| compound | space group | system | functional | result |
|---|---|---|---|---|
| ordered Mg<sub>0.5</sub>Cd<sub>0.5</sub>Se<sub>0.75</sub>Te<sub>0.25</sub> | C2, #5 | - | DFT (PBEsol) | computed widest DOS gap near the Fermi level E<sub>F</sub> 1.362 eV; computed gap between the highest occupied and lowest unoccupied levels 1.362 eV |
| Ge<sub>3</sub>Ir<sub>4</sub>La<sub>2</sub>Ti | C222, #21 | substitutional Mn impurity at the Ir site (Mn<sub>Ir</sub>) (site 1 of 3), 1 in 12 | DFT (PBEsol) | substitution energy 1.07 eV |
| Cu<sub>2</sub>Mg<sub>4</sub>Ni | R-3m, #166 | - | DFT (r2SCAN) | heat of formation -0.03 eV atom⁻¹ |
| CaAg6Al6 | C2/m | Cd substituting for Ag (site 3 of 3), 1 in 12 | hybrid DFT (HSE06) | density of states within about 0.4 eV of the Fermi energy 0.248 states/eV per atom |